First-principles data

HSE06 gives a Zr atom (bonded to 6 O at 2.05 to 2.38 Å; 2.1 Å from the defect's centre; 4.9 Å into the amorphous Hf0.5Zr0.5O2 from the other interface) at an O vacancy (charge -2; 5.6 Å into the amorphous Hf0.5Zr0.5O2 from the interface) in a stack of a-Hf0.5Zr0.5O2 on a-SiO2 (remark: one small model of the interface; includes a wider rearrangement of the stack) a ground-state IAO charge of Zr of 1.25 e.